Relaxed structures from a DFT study of S on Ge's site at the perfect screw dislocation in Ge (Fd-3m)

They can include metastable forms and reference structures, such as a clean host or a free molecule. Learned potentials proposed many of the starting structures, and made any amorphous part.

The defect in the dipole's cell (Ge575S), relaxed in r2SCAN:
576
Lattice="21.2816 -19.7002 2.0054 20.7081 19.7002 -2.014 0 0 16.0607" pbc="T T T"
Ge 30.169 10.251 -0.984
Ge 27.836 9.477 -0.753
Ge 13.866 6.904 -0.658
Ge 13.869 9.363 -0.726
Ge 16.187 10.205 -0.584
Ge 23.174 10.285 -0.555
Ge 16.186 12.665 -0.558
Ge 25.487 13.591 -0.6
Ge 18.553 6.137 -0.483
Ge 25.522 6.194 -0.536
Ge 20.868 6.982 -0.466
Ge 20.857 9.442 -0.517
Ge 23.167 12.747 -0.513
Ge 18.502 13.504 -0.478
Ge 25.535 3.737 -0.385
Ge 18.48 15.962 -0.351
Ge 23.228 2.89 -0.299
Ge 18.587 3.68 -0.333
Ge 20.785 16.82 -0.324
Ge 20.722 19.275 -0.075
Ge 27.889 -0.376 0.032
Ge 16.449 0.378 -0.028
Ge 40.822 0.4 -0.021
Ge 14.191 -0.476 0.051
Ge 5.84 0.475 0.08
S 34.102 2.523 0.179
Ge 36.229 3.604 0.227
Ge 25.759 -3.66 0.416
Ge 14.115 -2.94 0.375
Ge 30.109 0.56 0.382
Ge 5.715 2.923 0.367
Ge 28.078 -2.809 0.565
Ge 8.048 3.673 0.625
Ge 11.836 -3.878 0.669
Ge 8.046 6.152 0.729
Ge 11.824 -6.298 0.752
Ge 30.459 -6.963 0.87
Ge 31.354 6.98 0.963
Ge 10.358 9.424 1.008
Ge 31.347 9.437 0.973
Ge 9.47 -6.988 1.093
Ge 10.36 6.955 1.089
Ge 32.772 -6.16 1.218
Ge 12.694 10.199 1.232
Ge 32.766 -3.677 1.321
Ge 28.992 6.28 1.258
Ge 26.675 10.291 1.304
Ge 7.066 -2.774 1.438
Ge 12.755 2.798 1.406
Ge 28.947 3.863 1.412
Ge 15.051 6.107 1.4
Ge 17.362 9.4 1.44
Ge 24.349 9.471 1.436
Ge 26.673 12.759 1.354
Ge 15.006 13.497 1.426
Ge 35.094 -2.92 1.545
Ge 17.371 6.941 1.497
Ge 24.355 7.011 1.479
Ge 19.679 10.241 1.488
Ge 19.67 12.7 1.524
Ge 21.984 13.544 1.518
Ge 4.751 -3.64 1.56
Ge 26.678 2.92 1.635
Ge 15.073 3.645 1.555
Ge 22.04 6.166 1.55
Ge 10.757 -0.569 1.673
Ge 19.761 2.855 1.711
Ge 22.065 3.706 1.695
Ge 21.953 16.002 1.653
Ge 34.985 -0.46 1.858
Ge 26.639 0.456 1.938
Ge 17.542 -0.455 2.041
Ge 24.381 -0.401 2.008
Ge 2.295 0.439 1.975
Ge 12.973 0.369 1.966
Ge 19.843 0.401 1.99
Ge 37.312 0.364 1.95
Ge 6.978 -0.339 2.11
Ge 20.046 -16.846 2.248
Ge 22.35 -15.985 2.282
Ge 22.236 -3.704 2.307
Ge 17.595 -2.913 2.28
Ge 37.214 2.807 2.315
Ge 22.32 -13.527 2.425
Ge 19.948 -7.011 2.439
Ge 22.264 -6.163 2.45
Ge 15.288 -3.758 2.384
Ge 24.542 -2.848 2.354
Ge 4.544 3.742 2.38
Ge 17.639 -12.798 2.47
Ge 24.635 -12.685 2.505
Ge 17.632 -10.324 2.525
Ge 24.632 -10.224 2.542
Ge 19.955 -9.475 2.48
Ge 15.299 -6.215 2.524
Ge 32.327 3.726 2.539
Ge 15.289 -13.621 2.562
Ge 26.953 -6.92 2.622
Ge 10.626 -2.893 2.616
Ge 12.975 -9.498 2.743
Ge 26.949 -9.379 2.684
Ge 12.986 -7.048 2.745
Ge 29.304 -3.646 2.7
Ge 29.29 -6.121 2.816
Ge 9.204 3.009 2.759
Ge 32.461 6.133 2.942
Ge 9.107 0.598 3.043
Ge 30.075 0.667 3.022
Ge 30.166 10.275 3.045
Ge 33.976 -7.046 3.225
Ge 8.298 -6.129 3.172
Ge 11.55 6.116 3.169
Ge 8.316 -3.655 3.284
Ge 11.556 3.644 3.315
Ge 27.833 7.031 3.322
Ge 13.863 9.401 3.294
Ge 27.836 9.489 3.298
Ge 31.611 -2.874 3.351
Ge 30.123 3.084 3.388
Ge 13.873 6.934 3.363
Ge 16.188 10.219 3.425
Ge 16.178 12.68 3.447
Ge 25.485 13.578 3.401
Ge 18.547 6.127 3.529
Ge 25.515 6.203 3.489
Ge 20.863 6.973 3.545
Ge 20.855 9.432 3.494
Ge 23.172 10.276 3.457
Ge 23.167 12.736 3.497
Ge 18.496 13.515 3.535
Ge 36.273 -3.738 3.558
Ge 3.548 -2.838 3.626
Ge 16.265 2.817 3.623
Ge 25.517 3.744 3.635
Ge 38.588 -2.913 3.673
Ge 23.22 2.891 3.733
Ge 18.577 3.668 3.678
Ge 18.473 15.975 3.663
Ge 20.779 16.824 3.693
Ge 38.539 -0.456 3.91
Ge 27.961 -0.332 3.903
Ge 3.384 -0.394 3.972
Ge 21.005 -0.425 4.029
Ge 16.311 0.37 3.993
Ge 23.287 0.436 4.003
Ge 33.93 0.444 3.966
Ge 40.839 0.4 3.966
Ge 20.7 19.279 3.964
Ge 13.992 -0.491 4.101
Ge 5.641 0.459 4.059
Ge 23.523 -16.809 4.263
Ge 18.835 -16.032 4.276
Ge 18.763 -3.736 4.305
Ge 21.069 -2.881 4.283
Ge 31.745 -0.553 4.305
Ge 21.144 -12.726 4.441
Ge 18.785 -6.195 4.44
Ge 25.74 -3.643 4.43
Ge 14.113 -2.94 4.389
Ge 5.715 2.922 4.381
Ge 33.622 2.891 4.437
Ge 35.987 3.644 4.378
Ge 18.826 -13.574 4.455
Ge 25.806 -13.502 4.515
Ge 21.135 -10.264 4.49
Ge 16.465 -9.5 4.55
Ge 23.455 -9.42 4.533
Ge 16.471 -7.038 4.517
Ge 23.449 -6.958 4.484
Ge 14.097 -12.809 4.647
Ge 25.768 -6.11 4.582
Ge 11.78 -3.689 4.646
Ge 28.054 -2.772 4.551
Ge 28.128 -12.686 4.692
Ge 14.15 -10.349 4.693
Ge 28.127 -10.229 4.707
Ge 7.994 3.86 4.68
Ge 11.779 -6.168 4.754
Ge 8.001 6.28 4.759
Ge 30.463 -6.983 4.89
Ge 30.456 -9.444 4.963
Ge 31.312 7.024 4.965
Ge 10.363 9.43 5.024
Ge 31.33 9.469 5.017
Ge 9.462 -6.962 5.123
Ge 10.356 6.969 5.098
Ge 32.817 -6.288 5.219
Ge 32.824 -3.866 5.289
Ge 29.01 6.177 5.299
Ge 12.692 10.213 5.277
Ge 26.652 10.322 5.322
Ge 7.078 -2.817 5.42
Ge 15.051 6.091 5.412
Ge 17.364 9.396 5.448
Ge 26.655 12.776 5.379
Ge 15.013 13.489 5.449
Ge 12.769 2.76 5.453
Ge 28.939 3.7 5.453
Ge 17.372 6.934 5.51
Ge 24.343 7.014 5.499
Ge 24.34 9.474 5.456
Ge 19.684 10.238 5.499
Ge 19.677 12.699 5.53
Ge 21.993 13.546 5.528
Ge 4.76 -3.662 5.559
Ge 35.099 -2.916 5.564
Ge 15.085 3.623 5.575
Ge 22.03 6.171 5.568
Ge 9.077 0.55 5.684
Ge 19.749 2.857 5.727
Ge 26.642 2.926 5.675
Ge 22.051 3.713 5.715
Ge 21.968 16.007 5.659
Ge 35.172 -0.445 5.857
Ge 26.811 0.477 5.924
Ge 17.537 -0.458 6.006
Ge 6.862 -0.388 5.972
Ge 24.501 -0.393 6.022
Ge 2.292 0.435 6.04
Ge 19.82 0.401 5.979
Ge 37.437 0.379 5.97
Ge 12.858 0.325 6.131
Ge 20.027 -16.847 6.25
Ge 22.339 -15.996 6.285
Ge 22.243 -3.693 6.328
Ge 17.587 -2.913 6.286
Ge 37.247 2.823 6.293
Ge 22.322 -13.537 6.436
Ge 15.284 -3.763 6.403
Ge 24.553 -2.839 6.381
Ge 4.539 3.739 6.387
Ge 17.646 -12.758 6.485
Ge 24.638 -12.693 6.519
Ge 17.644 -10.299 6.54
Ge 19.962 -9.457 6.498
Ge 19.956 -6.998 6.458
Ge 15.298 -6.221 6.53
Ge 22.272 -6.152 6.468
Ge 15.328 -13.598 6.586
Ge 24.629 -10.234 6.555
Ge 26.947 -6.952 6.628
Ge 9.206 2.874 6.624
Ge 12.966 -9.497 6.726
Ge 26.955 -9.418 6.691
Ge 12.977 -7.037 6.709
Ge 29.266 -3.66 6.68
Ge 32.486 3.64 6.677
Ge 29.27 -6.131 6.821
Ge 10.629 -3.022 6.78
Ge 31.718 -0.605 6.938
Ge 32.505 6.115 6.859
Ge 10.728 -0.612 7.063
Ge 30.154 10.285 7.073
Ge 8.276 -6.122 7.203
Ge 31.619 -3.017 7.217
Ge 11.529 6.109 7.176
Ge 33.974 -7.029 7.289
Ge 8.277 -3.654 7.335
Ge 11.515 3.635 7.297
Ge 27.816 7.049 7.297
Ge 13.87 9.363 7.301
Ge 27.824 9.497 7.29
Ge 30.182 2.9 7.418
Ge 13.867 6.904 7.371
Ge 16.19 10.2 7.437
Ge 25.487 13.592 7.434
Ge 18.555 6.139 7.55
Ge 25.509 6.202 7.503
Ge 20.857 9.442 7.515
Ge 23.174 10.286 7.479
Ge 16.192 12.657 7.454
Ge 23.167 12.747 7.52
Ge 18.506 13.502 7.545
Ge 36.278 -3.752 7.56
Ge 3.573 -2.843 7.63
Ge 20.869 6.982 7.569
Ge 38.585 -2.912 7.695
Ge 16.285 2.826 7.653
Ge 18.59 3.681 7.705
Ge 25.499 3.746 7.673
Ge 18.488 15.959 7.664
Ge 20.793 16.818 7.698
Ge 33.856 0.335 7.829
Ge 23.206 2.893 7.752
Ge 20.737 19.273 7.939
Ge 38.537 -0.458 7.962
Ge 3.53 -0.393 7.99
Ge 20.978 -0.424 8.022
Ge 27.848 -0.383 8.047
Ge 16.452 0.379 8.004
Ge 23.276 0.435 7.976
Ge 40.819 0.403 8.004
Ge 14.194 -0.475 8.083
Ge 5.847 0.47 8.106
Ge 23.512 -16.807 8.279
Ge 18.851 -16.022 8.291
Ge 18.754 -3.729 8.318
Ge 21.06 -2.878 8.296
Ge 30.064 0.564 8.318
Ge 25.749 -3.664 8.446
Ge 14.117 -2.939 8.406
Ge 5.72 2.92 8.389
Ge 36.064 3.623 8.379
Ge 18.835 -13.565 8.459
Ge 25.809 -13.503 8.538
Ge 21.149 -12.722 8.452
Ge 21.139 -10.263 8.502
Ge 23.457 -9.421 8.547
Ge 16.463 -7.033 8.535
Ge 23.449 -6.962 8.499
Ge 18.778 -6.189 8.454
Ge 33.747 2.763 8.521
Ge 14.132 -12.779 8.639
Ge 16.467 -9.493 8.566
Ge 25.769 -6.126 8.594
Ge 28.066 -2.814 8.59
Ge 14.139 -10.31 8.707
Ge 11.838 -3.876 8.701
Ge 8.051 3.671 8.651
Ge 28.122 -12.666 8.758
Ge 28.124 -10.212 8.752
Ge 11.824 -6.295 8.784
Ge 8.046 6.15 8.758
Ge 30.459 -6.971 8.898
Ge 31.348 6.967 8.95
Ge 30.46 -9.439 8.979
Ge 10.358 9.42 9.038
Ge 31.355 9.43 9.007
Ge 9.464 -6.963 9.144
Ge 10.36 6.953 9.119
Ge 32.775 -6.171 9.248
Ge 32.776 -3.693 9.342
Ge 28.992 6.284 9.281
Ge 12.695 10.192 9.262
Ge 26.672 10.297 9.347
Ge 12.754 2.798 9.437
Ge 28.995 3.866 9.383
Ge 15.05 6.108 9.43
Ge 26.671 12.764 9.394
Ge 15.022 13.458 9.449
Ge 7.067 -2.777 9.473
Ge 17.37 6.943 9.528
Ge 24.356 7.014 9.522
Ge 17.361 9.402 9.469
Ge 24.346 9.474 9.475
Ge 19.678 10.242 9.519
Ge 21.982 13.546 9.549
Ge 4.751 -3.64 9.592
Ge 35.114 -2.95 9.577
Ge 15.071 3.645 9.586
Ge 22.041 6.168 9.59
Ge 19.669 12.701 9.553
Ge 10.757 -0.568 9.705
Ge 26.714 2.925 9.659
Ge 22.068 3.708 9.749
Ge 21.952 16.003 9.682
Ge 35.004 -0.504 9.837
Ge 19.762 2.858 9.756
Ge 24.378 -0.396 10.041
Ge 2.306 0.438 9.997
Ge 12.973 0.369 9.997
Ge 19.844 0.403 10.027
Ge 37.318 0.368 9.973
Ge 26.635 0.46 9.966
Ge 17.543 -0.454 10.075
Ge 6.978 -0.341 10.141
Ge 20.04 -16.841 10.26
Ge 22.346 -15.984 10.301
Ge 22.237 -3.699 10.339
Ge 17.595 -2.912 10.312
Ge 37.278 2.819 10.313
Ge 15.288 -3.758 10.416
Ge 24.542 -2.843 10.385
Ge 4.553 3.742 10.401
Ge 22.321 -13.526 10.451
Ge 17.652 -12.767 10.494
Ge 24.635 -12.685 10.533
Ge 19.963 -9.462 10.51
Ge 19.954 -7.002 10.469
Ge 22.268 -6.157 10.481
Ge 15.331 -13.609 10.585
Ge 17.645 -10.306 10.553
Ge 24.632 -10.224 10.57
Ge 15.299 -6.215 10.554
Ge 10.625 -2.893 10.648
Ge 26.949 -9.38 10.713
Ge 26.954 -6.922 10.65
Ge 29.307 -3.654 10.722
Ge 32.554 3.629 10.691
Ge 12.981 -9.5 10.771
Ge 12.987 -7.05 10.776
Ge 29.292 -6.127 10.842
Ge 9.201 3.008 10.789
Ge 32.548 6.097 10.871
Ge 30.096 0.607 10.957
Ge 9.106 0.598 11.076
Ge 30.184 10.241 11.086
Ge 8.296 -6.124 11.222
Ge 11.548 6.115 11.2
Ge 33.98 -7.054 11.255
Ge 8.314 -3.65 11.327
Ge 30.214 3.009 11.302
Ge 11.552 3.643 11.345
Ge 13.862 9.399 11.326
Ge 27.846 9.477 11.331
Ge 31.622 -2.897 11.371
Ge 13.871 6.933 11.395
Ge 27.855 7.016 11.36
Ge 25.48 13.581 11.437
Ge 25.533 6.198 11.526
Ge 20.85 9.436 11.527
Ge 16.188 10.212 11.461
Ge 23.167 10.28 11.492
Ge 16.181 12.67 11.484
Ge 23.162 12.739 11.531
Ge 36.307 -3.794 11.56
Ge 18.544 6.131 11.563
Ge 20.859 6.977 11.579
Ge 18.497 13.511 11.568
Ge 38.607 -2.928 11.692
Ge 3.547 -2.837 11.658
Ge 16.259 2.817 11.655
Ge 18.569 3.67 11.714
Ge 25.58 3.74 11.68
Ge 18.476 15.97 11.694
Ge 20.78 16.823 11.725
Ge 23.263 2.894 11.775
Ge 38.578 -0.47 11.904
Ge 27.977 -0.336 11.914
Ge 3.384 -0.392 12.002
Ge 33.988 0.338 11.965
Ge 16.309 0.369 12.025
Ge 23.299 0.438 12.043
Ge 40.869 0.395 11.982
Ge 20.704 19.277 11.996
Ge 13.99 -0.493 12.133
Ge 21.013 -0.42 12.065
Ge 5.641 0.46 12.09
Ge 23.535 -16.808 12.276
Ge 18.879 -16.028 12.308
Ge 18.766 -3.732 12.337
Ge 21.073 -2.876 12.315
Ge 31.76 -0.568 12.294
Ge 14.112 -2.942 12.421
Ge 5.713 2.923 12.41
Ge 36.102 3.642 12.38
Ge 18.837 -13.568 12.475
Ge 25.808 -13.501 12.543
Ge 21.152 -12.719 12.47
Ge 21.141 -10.258 12.519
Ge 16.475 -7.032 12.549
Ge 23.454 -6.953 12.514
Ge 18.789 -6.191 12.471
Ge 25.746 -3.638 12.458
Ge 14.163 -12.792 12.649
Ge 16.478 -9.492 12.579
Ge 23.461 -9.415 12.563
Ge 25.774 -6.105 12.612
Ge 28.064 -2.772 12.573
Ge 33.81 2.754 12.553
Ge 28.129 -12.685 12.722
Ge 14.163 -10.336 12.725
Ge 28.128 -10.228 12.737
Ge 11.779 -3.692 12.677
Ge 7.992 3.86 12.71
Ge 11.78 -6.172 12.784
Ge 8 6.28 12.79
Ge 30.464 -6.985 12.919
Ge 30.457 -9.446 12.994
Ge 31.388 6.89 12.991
Ge 31.37 9.379 13.034
Ge 10.355 6.969 13.129
Ge 10.362 9.43 13.056
Ge 9.47 -6.983 13.162
Ge 32.819 -6.299 13.25
Ge 32.831 -3.878 13.317
Ge 29.055 6.14 13.321
Ge 12.691 10.212 13.31
Ge 15.048 6.091 13.444
Ge 26.657 10.314 13.351
Ge 26.656 12.771 13.407
Ge 7.072 -2.811 13.455
Ge 12.762 2.759 13.484
Ge 29.131 3.663 13.491
Ge 17.367 6.936 13.544
Ge 24.349 7.011 13.528
Ge 17.36 9.399 13.486
Ge 24.342 9.471 13.484
Ge 19.679 10.241 13.533
Ge 15.014 13.476 13.49
Ge 4.754 -3.659 13.594
Ge 35.141 -3.016 13.568
Ge 15.077 3.623 13.606
Ge 22.034 6.17 13.596
Ge 19.673 12.701 13.566
Ge 21.988 13.549 13.562
Ge 9.074 0.551 13.717
Ge 26.768 2.922 13.703
Ge 22.06 3.712 13.739
Ge 21.962 16.01 13.696
Ge 35.274 -0.576 13.796
Ge 19.754 2.857 13.753
Ge 17.537 -0.459 14.037
Ge 6.857 -0.384 14.007
Ge 37.5 0.339 13.971
Ge 19.82 0.401 14.01
Ge 26.858 0.472 13.959
Ge 24.531 -0.386 14.055
Ge 2.295 0.436 14.073
Ge 12.854 0.324 14.16
Ge 37.38 2.791 14.244
Ge 20.087 -16.849 14.258
Ge 22.38 -15.99 14.307
Ge 17.587 -2.914 14.318
Ge 15.282 -3.765 14.434
Ge 22.252 -3.687 14.358
Ge 24.565 -2.834 14.412
Ge 4.544 3.742 14.421
Ge 22.331 -13.531 14.465
Ge 17.664 -12.756 14.511
Ge 24.645 -12.686 14.549
Ge 19.969 -9.453 14.528
Ge 19.961 -6.994 14.488
Ge 22.278 -6.148 14.498
Ge 15.349 -13.599 14.611
Ge 17.651 -10.296 14.571
Ge 24.636 -10.227 14.586
Ge 15.299 -6.224 14.562
Ge 26.962 -9.409 14.721
Ge 12.976 -7.041 14.74
Ge 26.956 -6.94 14.659
Ge 29.285 -3.637 14.708
Ge 9.202 2.875 14.657
Ge 32.598 3.533 14.74
Ge 12.977 -9.502 14.755
Ge 29.283 -6.116 14.85
Ge 10.627 -3.022 14.809
Ge 31.716 -0.556 14.936
Ge 32.568 6.056 14.968
Ge 10.726 -0.613 15.093
Ge 8.277 -6.126 15.229
Ge 31.649 -2.986 15.242
Ge 11.528 6.109 15.208
Ge 33.972 -7.031 15.325
Ge 11.511 3.635 15.329
Ge 27.837 7.026 15.319
Ge 8.276 -3.657 15.363
Ge 36.282 -3.768 15.61
Ge 30.269 2.888 15.591
Ge 38.587 -2.922 15.73
Ge 3.567 -2.839 15.664
Ge 33.989 0.171 15.737
Ge 16.282 2.825 15.679
Ge 38.543 -0.469 16.002
Ge 3.523 -0.391 16.027
Ge 20.984 -0.424 16.049
Ge 23.286 0.434 16.002
Ge 23.519 -16.806 16.315
Ge 18.943 -16.019 16.302
Ge 18.757 -3.729 16.348
Ge 21.063 -2.878 16.325
Ge 18.843 -13.567 16.488
Ge 21.157 -12.719 16.484
Ge 21.143 -10.261 16.533
Ge 23.453 -6.959 16.53
Ge 18.78 -6.189 16.485
Ge 25.81 -13.5 16.569
Ge 16.472 -9.494 16.597
Ge 23.461 -9.418 16.578
Ge 16.466 -7.034 16.567
Ge 25.774 -6.122 16.625
Ge 14.151 -12.77 16.66
Ge 14.143 -10.302 16.743
Ge 28.123 -12.662 16.789
Ge 28.125 -10.208 16.784
Ge 30.461 -9.433 17.01
